formula  case  theory  remark  E_B, positive when bound, relative to interstitial H 6.9 Å deep in amorphous InGaZn4O7, E_F = E_CBM of amorphous InGaZn4O7 [eV]
Ge_Zn-H complex near the a-Al2O3/a-InGaZn4O7 interface  distance from interface 1 into the amorphous InGaZn4O7: 2.3 Å  HSE06  one site in one model; includes a wider rearrangement of the stack; not checked against measurements  -0.67